Relaxed structures from a DFT study of these cases:
- a 2-atom Fe cluster on Rh(111)
- a single Fe adatom on Rh(111)
- a 3-atom Fe cluster on Rh(111)
- a 4-atom Fe cluster on Rh(111)
- a 5-atom Fe cluster on Rh(111)
- a 6-atom Fe cluster on Rh(111)

They can include metastable forms and reference structures, such as a clean host or a free molecule. Learned potentials proposed many of the starting structures, and made any amorphous part.

A slab (FeRh64, net moment 4.2 μB), relaxed in PBEsol with the first 32 atoms held:
65
Lattice="10.692 0 0 5.346 9.2596 0 0 0 25.047" pbc="T T F"
Rh 1.336 0.772 1.996
Rh 4.01 0.772 1.996
Rh 6.682 0.772 1.996
Rh 9.356 0.772 1.996
Rh 2.673 3.087 1.996
Rh 5.346 3.087 1.996
Rh 8.019 3.087 1.996
Rh 10.692 3.087 1.996
Rh 4.01 5.401 1.996
Rh 6.682 5.401 1.996
Rh 9.356 5.401 1.996
Rh 12.028 5.401 1.996
Rh 5.346 7.716 1.996
Rh 8.019 7.716 1.996
Rh 10.692 7.716 1.996
Rh 13.365 7.716 1.996
Rh 2.673 1.543 4.178
Rh 5.346 1.543 4.178
Rh 8.019 1.543 4.178
Rh 10.692 1.543 4.178
Rh 4.01 3.858 4.178
Rh 6.682 3.858 4.178
Rh 9.356 3.858 4.178
Rh 12.028 3.858 4.178
Rh 5.346 6.173 4.178
Rh 8.019 6.173 4.178
Rh 10.692 6.173 4.178
Rh 13.365 6.173 4.178
Rh 6.682 8.488 4.178
Rh 9.356 8.488 4.178
Rh 12.028 8.488 4.178
Rh 14.702 8.488 4.178
Rh 0.001 0.002 6.32
Rh 2.674 0 6.324
Rh 8.02 0 6.324
Rh 4.005 2.319 6.327
Rh 6.69 2.319 6.327
Rh 9.358 2.321 6.324
Rh 12.028 2.321 6.324
Rh 5.347 4.631 6.324
Rh 8.026 4.628 6.324
Rh 10.693 4.63 6.333
Rh 13.36 4.628 6.324
Rh 4.009 6.944 6.32
Rh 6.685 6.944 6.32
Rh 9.361 6.941 6.324
Rh 12.025 6.941 6.324
Rh 10.693 9.253 6.327
Rh 1.343 0.763 8.474
Rh 4.012 0.773 8.471
Rh 6.682 0.774 8.471
Rh 9.351 0.763 8.474
Rh 10.694 3.013 8.51
Rh 2.683 3.082 8.484
Rh 5.348 3.085 8.471
Rh 8.014 3.083 8.484
Rh 4.02 5.402 8.473
Rh 6.673 5.402 8.473
Rh 9.293 5.44 8.51
Rh 12.091 5.438 8.511
Rh 5.347 7.717 8.466
Rh 8.015 7.726 8.473
Rh 10.693 7.727 8.484
Rh 13.371 7.725 8.473
Fe 10.69 4.629 10.221

A slab (FeRh64, net moment 3.9 μB), relaxed in r2SCAN+rVV10 with the first 32 atoms held:
65
Lattice="10.7147 0 0 5.3573 9.2792 0 0 0 25.1" pbc="T T F"
Rh 1.339 0.774 2
Rh 4.019 0.774 2
Rh 6.696 0.774 2
Rh 9.376 0.774 2
Rh 2.679 3.093 2
Rh 5.357 3.093 2
Rh 8.036 3.093 2
Rh 10.715 3.093 2
Rh 4.019 5.412 2
Rh 6.696 5.412 2
Rh 9.376 5.412 2
Rh 12.054 5.412 2
Rh 5.357 7.732 2
Rh 8.036 7.732 2
Rh 10.715 7.732 2
Rh 13.393 7.732 2
Rh 2.679 1.546 4.187
Rh 5.357 1.546 4.187
Rh 8.036 1.546 4.187
Rh 10.715 1.546 4.187
Rh 4.019 3.866 4.187
Rh 6.696 3.866 4.187
Rh 9.376 3.866 4.187
Rh 12.054 3.866 4.187
Rh 5.357 6.186 4.187
Rh 8.036 6.186 4.187
Rh 10.715 6.186 4.187
Rh 13.393 6.186 4.187
Rh 6.696 8.506 4.187
Rh 9.376 8.506 4.187
Rh 12.054 8.506 4.187
Rh 14.733 8.506 4.187
Rh 2.678 0 6.343
Rh 8.036 0 6.343
Rh 10.715 0.002 6.339
Rh 4.012 2.323 6.347
Rh 6.702 2.323 6.347
Rh 9.375 2.326 6.338
Rh 12.054 2.326 6.338
Rh 5.357 4.64 6.343
Rh 8.041 4.636 6.338
Rh 10.715 4.639 6.344
Rh 13.388 4.636 6.338
Rh 6.699 6.958 6.339
Rh 9.381 6.956 6.338
Rh 12.049 6.956 6.338
Rh 14.731 6.958 6.339
Rh 10.715 9.272 6.347
Rh 1.342 0.766 8.504
Rh 4.018 0.773 8.501
Rh 6.697 0.773 8.501
Rh 9.373 0.766 8.504
Rh 10.715 3.031 8.539
Rh 2.685 3.089 8.509
Rh 5.357 3.093 8.501
Rh 8.029 3.089 8.509
Rh 4.025 5.414 8.503
Rh 6.69 5.414 8.503
Rh 9.322 5.444 8.539
Rh 12.108 5.444 8.539
Rh 5.357 7.732 8.496
Rh 8.031 7.738 8.503
Rh 10.715 7.74 8.509
Rh 13.398 7.738 8.503
Fe 10.715 4.64 10.302

A slab (FeRh64, net moment 4.6 μB), relaxed in RPBE with the first 32 atoms held:
65
Lattice="10.9002 0 0 5.4501 9.4399 0 0 0 25.5347" pbc="T T F"
Rh 1.362 0.787 2.035
Rh 4.088 0.787 2.035
Rh 6.812 0.787 2.035
Rh 9.538 0.787 2.035
Rh 2.725 3.147 2.035
Rh 5.45 3.147 2.035
Rh 8.175 3.147 2.035
Rh 10.9 3.147 2.035
Rh 4.088 5.506 2.035
Rh 6.812 5.506 2.035
Rh 9.538 5.506 2.035
Rh 12.262 5.506 2.035
Rh 5.45 7.866 2.035
Rh 8.175 7.866 2.035
Rh 10.9 7.866 2.035
Rh 13.625 7.866 2.035
Rh 2.725 1.573 4.259
Rh 5.45 1.573 4.259
Rh 8.175 1.573 4.259
Rh 10.9 1.573 4.259
Rh 4.088 3.933 4.259
Rh 6.812 3.933 4.259
Rh 9.538 3.933 4.259
Rh 12.262 3.933 4.259
Rh 5.45 6.293 4.259
Rh 8.175 6.293 4.259
Rh 10.9 6.293 4.259
Rh 13.625 6.293 4.259
Rh 6.812 8.653 4.259
Rh 9.538 8.653 4.259
Rh 12.262 8.653 4.259
Rh 14.988 8.653 4.259
Rh 2.724 -0.001 6.442
Rh 8.175 -0.001 6.442
Rh 10.9 0.002 6.438
Rh 4.081 2.363 6.445
Rh 6.819 2.363 6.445
Rh 9.539 2.366 6.441
Rh 12.261 2.366 6.441
Rh 5.45 4.72 6.442
Rh 8.182 4.718 6.441
Rh 13.618 4.718 6.441
Rh 6.814 7.079 6.438
Rh 9.542 7.075 6.441
Rh 12.258 7.075 6.441
Rh 14.986 7.079 6.438
Rh 10.9 9.432 6.445
Rh 10.9 4.72 6.453
Rh 1.367 0.778 8.635
Rh 4.089 0.787 8.631
Rh 6.811 0.787 8.631
Rh 9.533 0.778 8.635
Rh 2.733 3.142 8.643
Rh 5.45 3.145 8.631
Rh 8.167 3.142 8.644
Rh 4.097 5.507 8.635
Rh 6.803 5.506 8.635
Rh 5.45 7.866 8.626
Rh 8.17 7.875 8.635
Rh 10.9 7.875 8.644
Rh 13.63 7.875 8.635
Rh 10.9 3.072 8.679
Rh 9.473 5.543 8.679
Rh 12.327 5.543 8.679
Fe 10.899 4.719 10.434

A slab (Fe2Rh64, net moment 7.9 μB), relaxed in PBEsol with the first 32 atoms held:
66
Lattice="10.692 0 0 5.346 9.2596 0 0 0 25.047" pbc="T T F"
Rh 1.336 0.772 1.996
Rh 4.01 0.772 1.996
Rh 6.682 0.772 1.996
Rh 9.356 0.772 1.996
Rh 2.673 3.087 1.996
Rh 5.346 3.087 1.996
Rh 8.019 3.087 1.996
Rh 10.692 3.087 1.996
Rh 4.01 5.401 1.996
Rh 6.682 5.401 1.996
Rh 9.356 5.401 1.996
Rh 12.028 5.401 1.996
Rh 5.346 7.716 1.996
Rh 8.019 7.716 1.996
Rh 10.692 7.716 1.996
Rh 13.365 7.716 1.996
Rh 2.673 1.543 4.178
Rh 5.346 1.543 4.178
Rh 8.019 1.543 4.178
Rh 10.692 1.543 4.178
Rh 4.01 3.858 4.178
Rh 6.682 3.858 4.178
Rh 9.356 3.858 4.178
Rh 12.028 3.858 4.178
Rh 5.346 6.173 4.178
Rh 8.019 6.173 4.178
Rh 10.692 6.173 4.178
Rh 13.365 6.173 4.178
Rh 6.682 8.488 4.178
Rh 9.356 8.488 4.178
Rh 12.028 8.488 4.178
Rh 14.702 8.488 4.178
Rh 0.004 0.008 6.327
Rh 2.673 0.005 6.326
Rh 8.024 0.001 6.326
Rh 4.002 2.315 6.327
Rh 6.686 2.318 6.326
Rh 9.363 2.319 6.328
Rh 12.029 2.319 6.329
Rh 5.345 4.63 6.323
Rh 8.028 4.629 6.327
Rh 10.696 4.628 6.329
Rh 13.355 4.624 6.328
Rh 4.01 6.944 6.323
Rh 6.685 6.946 6.321
Rh 9.36 6.942 6.326
Rh 12.025 6.938 6.327
Rh 10.687 9.256 6.331
Rh 1.338 0.715 8.517
Rh 4.016 0.769 8.485
Rh 6.68 0.77 8.471
Rh 9.341 0.756 8.48
Rh 2.745 3.118 8.522
Rh 5.357 3.085 8.473
Rh 7.999 3.081 8.48
Rh 10.632 3.052 8.502
Rh 4.029 5.413 8.477
Rh 6.681 5.402 8.472
Rh 9.307 5.431 8.517
Rh 12.092 5.448 8.521
Rh 5.346 7.715 8.472
Rh 8.02 7.717 8.476
Rh 10.693 7.723 8.485
Rh 13.37 7.727 8.473
Fe 12.069 2.389 10.287
Fe 10.777 4.628 10.287

A slab (Fe2Rh64, net moment 7.5 μB), relaxed in r2SCAN+rVV10 with the first 32 atoms held:
66
Lattice="10.7147 0 0 5.3573 9.2792 0 0 0 25.1" pbc="T T F"
Rh 1.339 0.774 2
Rh 4.019 0.774 2
Rh 6.696 0.774 2
Rh 9.376 0.774 2
Rh 2.679 3.093 2
Rh 5.357 3.093 2
Rh 8.036 3.093 2
Rh 10.715 3.093 2
Rh 4.019 5.412 2
Rh 6.696 5.412 2
Rh 9.376 5.412 2
Rh 12.054 5.412 2
Rh 5.357 7.732 2
Rh 8.036 7.732 2
Rh 10.715 7.732 2
Rh 13.393 7.732 2
Rh 2.679 1.546 4.187
Rh 5.357 1.546 4.187
Rh 8.036 1.546 4.187
Rh 10.715 1.546 4.187
Rh 4.019 3.866 4.187
Rh 6.696 3.866 4.187
Rh 9.376 3.866 4.187
Rh 12.054 3.866 4.187
Rh 5.357 6.186 4.187
Rh 8.036 6.186 4.187
Rh 10.715 6.186 4.187
Rh 13.393 6.186 4.187
Rh 6.696 8.506 4.187
Rh 9.376 8.506 4.187
Rh 12.054 8.506 4.187
Rh 14.733 8.506 4.187
Rh 2.682 0.005 6.336
Rh 8.04 0.002 6.347
Rh 10.716 0.009 6.342
Rh 4.011 2.318 6.341
Rh 6.701 2.322 6.347
Rh 9.383 2.324 6.344
Rh 12.055 2.323 6.343
Rh 5.355 4.639 6.343
Rh 8.045 4.636 6.341
Rh 10.718 4.638 6.343
Rh 13.381 4.632 6.341
Rh 4.016 6.957 6.342
Rh 6.698 6.96 6.339
Rh 9.381 6.959 6.336
Rh 12.049 6.954 6.341
Rh 10.711 9.277 6.352
Rh 1.343 0.711 8.533
Rh 4.023 0.77 8.51
Rh 6.696 0.773 8.502
Rh 9.366 0.757 8.509
Rh 2.738 3.117 8.546
Rh 5.364 3.093 8.504
Rh 8.017 3.092 8.509
Rh 4.031 5.42 8.507
Rh 6.693 5.414 8.502
Rh 9.323 5.447 8.533
Rh 12.105 5.452 8.546
Rh 5.356 7.729 8.502
Rh 8.038 7.734 8.504
Rh 10.714 7.738 8.51
Rh 13.397 7.738 8.504
Rh 10.664 3.064 8.563
Fe 1.372 2.352 10.36
Fe 10.759 4.652 10.36

A slab (Fe2Rh64, net moment 8.5 μB), relaxed in RPBE with the first 32 atoms held:
66
Lattice="10.9002 0 0 5.4501 9.4399 0 0 0 25.5347" pbc="T T F"
Rh 1.362 0.787 2.035
Rh 4.088 0.787 2.035
Rh 6.812 0.787 2.035
Rh 9.538 0.787 2.035
Rh 2.725 3.147 2.035
Rh 5.45 3.147 2.035
Rh 8.175 3.147 2.035
Rh 10.9 3.147 2.035
Rh 4.088 5.506 2.035
Rh 6.812 5.506 2.035
Rh 9.538 5.506 2.035
Rh 12.262 5.506 2.035
Rh 5.45 7.866 2.035
Rh 8.175 7.866 2.035
Rh 10.9 7.866 2.035
Rh 13.625 7.866 2.035
Rh 2.725 1.573 4.259
Rh 5.45 1.573 4.259
Rh 8.175 1.573 4.259
Rh 10.9 1.573 4.259
Rh 4.088 3.933 4.259
Rh 6.812 3.933 4.259
Rh 9.538 3.933 4.259
Rh 12.262 3.933 4.259
Rh 5.45 6.293 4.259
Rh 8.175 6.293 4.259
Rh 10.9 6.293 4.259
Rh 13.625 6.293 4.259
Rh 6.812 8.653 4.259
Rh 9.538 8.653 4.259
Rh 12.262 8.653 4.259
Rh 14.988 8.653 4.259
Rh 2.725 0.005 6.441
Rh 8.18 0.002 6.444
Rh 10.904 0.009 6.443
Rh 4.078 2.36 6.445
Rh 6.816 2.363 6.444
Rh 9.548 2.366 6.448
Rh 12.262 2.364 6.447
Rh 5.448 4.72 6.441
Rh 8.185 4.718 6.443
Rh 10.903 4.717 6.448
Rh 13.614 4.713 6.444
Rh 4.086 7.078 6.441
Rh 6.814 7.081 6.438
Rh 9.542 7.077 6.441
Rh 12.258 7.072 6.445
Rh 10.894 9.436 6.451
Rh 4.093 0.783 8.644
Rh 6.809 0.785 8.631
Rh 9.524 0.77 8.64
Rh 5.459 3.145 8.634
Rh 8.154 3.143 8.64
Rh 4.104 5.516 8.637
Rh 6.809 5.507 8.632
Rh 5.449 7.864 8.632
Rh 8.175 7.867 8.635
Rh 10.9 7.873 8.644
Rh 13.629 7.875 8.634
Rh 1.363 0.725 8.679
Rh 10.843 3.113 8.692
Rh 2.794 3.175 8.687
Rh 9.484 5.538 8.679
Rh 12.322 5.552 8.687
Fe 1.411 2.416 10.506
Fe 10.972 4.734 10.505

A slab (Fe3Rh64, net moment 10.1 μB), relaxed in PBEsol with the first 32 atoms held:
67
Lattice="10.692 0 0 5.346 9.2596 0 0 0 25.047" pbc="T T F"
Rh 1.336 0.772 1.996
Rh 4.01 0.772 1.996
Rh 6.682 0.772 1.996
Rh 9.356 0.772 1.996
Rh 2.673 3.087 1.996
Rh 5.346 3.087 1.996
Rh 8.019 3.087 1.996
Rh 10.692 3.087 1.996
Rh 4.01 5.401 1.996
Rh 6.682 5.401 1.996
Rh 9.356 5.401 1.996
Rh 12.028 5.401 1.996
Rh 5.346 7.716 1.996
Rh 8.019 7.716 1.996
Rh 10.692 7.716 1.996
Rh 13.365 7.716 1.996
Rh 2.673 1.543 4.178
Rh 5.346 1.543 4.178
Rh 8.019 1.543 4.178
Rh 10.692 1.543 4.178
Rh 4.01 3.858 4.178
Rh 6.682 3.858 4.178
Rh 9.356 3.858 4.178
Rh 12.028 3.858 4.178
Rh 5.346 6.173 4.178
Rh 8.019 6.173 4.178
Rh 10.692 6.173 4.178
Rh 13.365 6.173 4.178
Rh 6.682 8.488 4.178
Rh 9.356 8.488 4.178
Rh 12.028 8.488 4.178
Rh 14.702 8.488 4.178
Rh 0.001 0 6.323
Rh 4.005 2.312 6.327
Rh 6.688 2.312 6.327
Rh 9.358 2.32 6.329
Rh 12.027 2.32 6.328
Rh 5.347 4.636 6.327
Rh 8.025 4.633 6.326
Rh 10.693 4.634 6.326
Rh 13.36 4.633 6.326
Rh 6.688 6.944 6.329
Rh 9.359 6.943 6.326
Rh 12.026 6.943 6.327
Rh 14.697 6.944 6.329
Rh 8.023 9.256 6.328
Rh 10.693 9.254 6.327
Rh 13.362 9.255 6.329
Rh 1.337 0.772 8.476
Rh 4.006 0.787 8.48
Rh 6.687 0.787 8.48
Rh 9.357 0.772 8.476
Rh 10.693 3.047 8.519
Rh 2.685 3.076 8.48
Rh 5.347 3.087 8.474
Rh 8.009 3.076 8.48
Rh 4.025 5.397 8.48
Rh 6.668 5.397 8.48
Rh 9.303 5.371 8.507
Rh 12.083 5.371 8.507
Rh 5.347 7.717 8.476
Rh 7.985 7.737 8.519
Rh 13.401 7.737 8.52
Rh 10.693 7.779 8.507
Fe 10.693 4.775 10.393
Fe 9.481 6.873 10.393
Fe 11.904 6.873 10.394

A slab (Fe3Rh64, net moment 11.3 μB), relaxed in PBEsol with the first 32 atoms held:
67
Lattice="10.692 0 0 5.346 9.2596 0 0 0 25.047" pbc="T T F"
Rh 1.336 0.772 1.996
Rh 4.01 0.772 1.996
Rh 6.682 0.772 1.996
Rh 9.356 0.772 1.996
Rh 2.673 3.087 1.996
Rh 5.346 3.087 1.996
Rh 8.019 3.087 1.996
Rh 10.692 3.087 1.996
Rh 4.01 5.401 1.996
Rh 6.682 5.401 1.996
Rh 9.356 5.401 1.996
Rh 12.028 5.401 1.996
Rh 5.346 7.716 1.996
Rh 8.019 7.716 1.996
Rh 10.692 7.716 1.996
Rh 13.365 7.716 1.996
Rh 2.673 1.543 4.178
Rh 5.346 1.543 4.178
Rh 8.019 1.543 4.178
Rh 10.692 1.543 4.178
Rh 4.01 3.858 4.178
Rh 6.682 3.858 4.178
Rh 9.356 3.858 4.178
Rh 12.028 3.858 4.178
Rh 5.346 6.173 4.178
Rh 8.019 6.173 4.178
Rh 10.692 6.173 4.178
Rh 13.365 6.173 4.178
Rh 6.682 8.488 4.178
Rh 9.356 8.488 4.178
Rh 12.028 8.488 4.178
Rh 14.702 8.488 4.178
Rh 0.001 0.001 6.325
Rh 2.674 0.001 6.325
Rh 4.008 2.319 6.33
Rh 6.683 2.315 6.335
Rh 9.358 2.319 6.33
Rh 12.029 2.328 6.336
Rh 2.678 4.628 6.315
Rh 5.342 4.63 6.33
Rh 8.024 4.63 6.33
Rh 10.688 4.628 6.316
Rh 6.683 6.945 6.325
Rh 9.367 6.939 6.336
Rh 12.029 6.95 6.315
Rh 14.692 6.939 6.337
Rh 10.695 9.256 6.331
Rh 13.363 9.256 6.33
Rh 12.03 5.402 8.409
Rh 1.338 0.765 8.478
Rh 4.012 0.773 8.48
Rh 6.684 0.78 8.485
Rh 9.355 0.773 8.477
Rh 2.683 3.037 8.529
Rh 10.684 3.037 8.529
Rh 5.354 3.083 8.485
Rh 8.013 3.083 8.485
Rh 4.059 5.42 8.529
Rh 6.684 5.4 8.477
Rh 9.309 5.42 8.529
Rh 5.354 7.721 8.478
Rh 8.014 7.721 8.478
Rh 10.654 7.749 8.529
Rh 13.406 7.75 8.529
Fe 10.777 4.679 10.348
Fe 13.285 4.678 10.348
Fe 12.031 6.851 10.348

A slab (Fe3Rh64, net moment 12.1 μB), relaxed in r2SCAN+rVV10 with the first 32 atoms held:
67
Lattice="10.7147 0 0 5.3573 9.2792 0 0 0 25.1" pbc="T T F"
Rh 1.339 0.774 2
Rh 4.019 0.774 2
Rh 6.696 0.774 2
Rh 9.376 0.774 2
Rh 2.679 3.093 2
Rh 5.357 3.093 2
Rh 8.036 3.093 2
Rh 10.715 3.093 2
Rh 4.019 5.412 2
Rh 6.696 5.412 2
Rh 9.376 5.412 2
Rh 12.054 5.412 2
Rh 5.357 7.732 2
Rh 8.036 7.732 2
Rh 10.715 7.732 2
Rh 13.393 7.732 2
Rh 2.679 1.546 4.187
Rh 5.357 1.546 4.187
Rh 8.036 1.546 4.187
Rh 10.715 1.546 4.187
Rh 4.019 3.866 4.187
Rh 6.696 3.866 4.187
Rh 9.376 3.866 4.187
Rh 12.054 3.866 4.187
Rh 5.357 6.186 4.187
Rh 8.036 6.186 4.187
Rh 10.715 6.186 4.187
Rh 13.393 6.186 4.187
Rh 6.696 8.506 4.187
Rh 9.376 8.506 4.187
Rh 12.054 8.506 4.187
Rh 14.733 8.506 4.187
Rh 0 0 6.339
Rh 9.374 2.327 6.339
Rh 12.055 2.327 6.339
Rh 8.042 4.643 6.342
Rh 10.715 4.649 6.341
Rh 13.387 4.643 6.342
Rh 6.702 6.955 6.339
Rh 9.384 6.954 6.34
Rh 12.045 6.954 6.341
Rh 14.727 6.955 6.339
Rh 8.043 9.277 6.339
Rh 10.715 9.272 6.343
Rh 13.387 9.277 6.339
Rh 4.013 2.317 6.351
Rh 6.701 2.317 6.352
Rh 5.357 4.645 6.352
Rh 1.34 0.774 8.505
Rh 4.011 0.788 8.511
Rh 6.703 0.788 8.511
Rh 9.375 0.774 8.506
Rh 10.715 3.025 8.542
Rh 2.688 3.079 8.511
Rh 5.357 3.093 8.503
Rh 8.026 3.079 8.511
Rh 4.034 5.411 8.511
Rh 6.68 5.411 8.511
Rh 5.357 7.732 8.505
Rh 7.977 7.767 8.542
Rh 13.453 7.767 8.542
Rh 9.318 5.38 8.576
Rh 12.111 5.38 8.578
Rh 10.714 7.798 8.578
Fe 10.713 4.6 10.384
Fe 9.339 6.977 10.383
Fe 12.092 6.98 10.383

A slab (Fe3Rh64, net moment 11.5 μB), relaxed in RPBE with the first 32 atoms held:
67
Lattice="10.9002 0 0 5.4501 9.4399 0 0 0 25.5347" pbc="T T F"
Rh 1.362 0.787 2.035
Rh 4.088 0.787 2.035
Rh 6.812 0.787 2.035
Rh 9.538 0.787 2.035
Rh 2.725 3.147 2.035
Rh 5.45 3.147 2.035
Rh 8.175 3.147 2.035
Rh 10.9 3.147 2.035
Rh 4.088 5.506 2.035
Rh 6.812 5.506 2.035
Rh 9.538 5.506 2.035
Rh 12.262 5.506 2.035
Rh 5.45 7.866 2.035
Rh 8.175 7.866 2.035
Rh 10.9 7.866 2.035
Rh 13.625 7.866 2.035
Rh 2.725 1.573 4.259
Rh 5.45 1.573 4.259
Rh 8.175 1.573 4.259
Rh 10.9 1.573 4.259
Rh 4.088 3.933 4.259
Rh 6.812 3.933 4.259
Rh 9.538 3.933 4.259
Rh 12.262 3.933 4.259
Rh 5.45 6.293 4.259
Rh 8.175 6.293 4.259
Rh 10.9 6.293 4.259
Rh 13.625 6.293 4.259
Rh 6.812 8.653 4.259
Rh 9.538 8.653 4.259
Rh 12.262 8.653 4.259
Rh 14.988 8.653 4.259
Rh 0 0 6.441
Rh 4.083 2.357 6.447
Rh 6.818 2.357 6.447
Rh 9.539 2.366 6.444
Rh 12.261 2.366 6.444
Rh 5.45 4.726 6.447
Rh 8.182 4.724 6.444
Rh 10.9 4.725 6.445
Rh 13.618 4.724 6.444
Rh 6.819 7.078 6.444
Rh 9.542 7.077 6.445
Rh 12.258 7.077 6.445
Rh 14.982 7.078 6.444
Rh 8.18 9.435 6.444
Rh 10.9 9.432 6.445
Rh 13.621 9.435 6.444
Rh 1.362 0.786 8.635
Rh 4.084 0.801 8.64
Rh 6.817 0.801 8.64
Rh 9.538 0.786 8.635
Rh 2.736 3.136 8.64
Rh 5.45 3.147 8.631
Rh 8.165 3.136 8.64
Rh 4.102 5.503 8.64
Rh 6.798 5.503 8.64
Rh 5.45 7.867 8.635
Rh 10.9 3.098 8.682
Rh 9.485 5.476 8.685
Rh 12.315 5.476 8.685
Rh 8.133 7.89 8.682
Rh 10.9 7.927 8.685
Rh 13.667 7.891 8.682
Fe 10.9 4.83 10.605
Fe 9.633 7.025 10.605
Fe 12.169 7.025 10.605

A slab (Fe4Rh64, net moment 14.2 μB), relaxed in PBEsol with the first 32 atoms held:
68
Lattice="10.692 0 0 5.346 9.2596 0 0 0 25.047" pbc="T T F"
Rh 1.336 0.772 1.996
Rh 4.01 0.772 1.996
Rh 6.682 0.772 1.996
Rh 9.356 0.772 1.996
Rh 2.673 3.087 1.996
Rh 5.346 3.087 1.996
Rh 8.019 3.087 1.996
Rh 10.692 3.087 1.996
Rh 4.01 5.401 1.996
Rh 6.682 5.401 1.996
Rh 9.356 5.401 1.996
Rh 12.028 5.401 1.996
Rh 5.346 7.716 1.996
Rh 8.019 7.716 1.996
Rh 10.692 7.716 1.996
Rh 13.365 7.716 1.996
Rh 2.673 1.543 4.178
Rh 5.346 1.543 4.178
Rh 8.019 1.543 4.178
Rh 10.692 1.543 4.178
Rh 4.01 3.858 4.178
Rh 6.682 3.858 4.178
Rh 9.356 3.858 4.178
Rh 12.028 3.858 4.178
Rh 5.346 6.173 4.178
Rh 8.019 6.173 4.178
Rh 10.692 6.173 4.178
Rh 13.365 6.173 4.178
Rh 6.682 8.488 4.178
Rh 9.356 8.488 4.178
Rh 12.028 8.488 4.178
Rh 14.702 8.488 4.178
Rh 2.675 0.001 6.332
Rh 5.351 0 6.332
Rh 8.019 0.01 6.339
Rh 10.689 0.004 6.331
Rh 4.012 2.319 6.332
Rh 6.679 2.313 6.313
Rh 9.358 2.314 6.315
Rh 12.027 2.319 6.328
Rh 5.355 4.624 6.339
Rh 8.02 4.632 6.315
Rh 10.688 4.627 6.332
Rh 13.361 4.629 6.331
Rh 4.008 6.944 6.326
Rh 6.685 6.94 6.33
Rh 9.358 6.941 6.328
Rh 12.025 6.941 6.331
Rh 8.022 3.088 8.425
Rh 6.676 0.726 8.529
Rh 9.365 0.732 8.535
Rh 1.349 0.76 8.481
Rh 4.006 0.769 8.486
Rh 10.736 3.044 8.521
Rh 2.682 3.082 8.484
Rh 5.303 3.104 8.529
Rh 4.008 5.406 8.481
Rh 6.653 5.429 8.535
Rh 12.06 5.419 8.527
Rh 9.341 5.46 8.521
Rh 5.348 7.717 8.477
Rh 8.015 7.733 8.481
Rh 10.693 7.726 8.484
Rh 13.368 7.713 8.482
Fe 6.748 2.352 10.345
Fe 9.276 2.418 10.429
Fe 8.067 4.509 10.429
Fe 10.577 4.564 10.374

A slab (Fe4Rh64, net moment 14.2 μB), relaxed in PBEsol with the first 32 atoms held:
68
Lattice="10.692 0 0 5.346 9.2596 0 0 0 25.047" pbc="T T F"
Rh 1.336 0.772 1.996
Rh 4.01 0.772 1.996
Rh 6.682 0.772 1.996
Rh 9.356 0.772 1.996
Rh 2.673 3.087 1.996
Rh 5.346 3.087 1.996
Rh 8.019 3.087 1.996
Rh 10.692 3.087 1.996
Rh 4.01 5.401 1.996
Rh 6.682 5.401 1.996
Rh 9.356 5.401 1.996
Rh 12.028 5.401 1.996
Rh 5.346 7.716 1.996
Rh 8.019 7.716 1.996
Rh 10.692 7.716 1.996
Rh 13.365 7.716 1.996
Rh 2.673 1.543 4.178
Rh 5.346 1.543 4.178
Rh 8.019 1.543 4.178
Rh 10.692 1.543 4.178
Rh 4.01 3.858 4.178
Rh 6.682 3.858 4.178
Rh 9.356 3.858 4.178
Rh 12.028 3.858 4.178
Rh 5.346 6.173 4.178
Rh 8.019 6.173 4.178
Rh 10.692 6.173 4.178
Rh 13.365 6.173 4.178
Rh 6.682 8.488 4.178
Rh 9.356 8.488 4.178
Rh 12.028 8.488 4.178
Rh 14.702 8.488 4.178
Rh 5.344 0.004 6.33
Rh 8.021 0.004 6.332
Rh 1.337 2.317 6.315
Rh 4.005 2.312 6.332
Rh 6.678 2.313 6.331
Rh 9.363 2.309 6.34
Rh 2.675 4.626 6.329
Rh 5.342 4.626 6.331
Rh 8.017 4.629 6.327
Rh 10.694 4.625 6.332
Rh 4.013 6.944 6.332
Rh 9.352 6.949 6.331
Rh 12.03 6.945 6.333
Rh 6.682 6.954 6.34
Rh 8.021 9.259 6.315
Rh 16.034 9.257 6.313
Rh 1.337 0.772 8.424
Rh 4.052 0.73 8.523
Rh 6.691 0.767 8.485
Rh 9.313 0.789 8.53
Rh 2.658 3.144 8.523
Rh 5.376 3.104 8.527
Rh 8.016 3.09 8.482
Rh 10.662 3.113 8.536
Rh 4.01 5.41 8.485
Rh 6.684 5.397 8.482
Rh 9.356 5.402 8.478
Rh 12.024 5.417 8.481
Rh 5.339 7.671 8.53
Rh 8.027 7.677 8.536
Rh 10.704 7.704 8.481
Rh 13.36 7.713 8.486
Fe 0.062 0.037 10.347
Fe 2.588 0.109 10.432
Fe 1.389 2.184 10.432
Fe 3.894 2.248 10.377
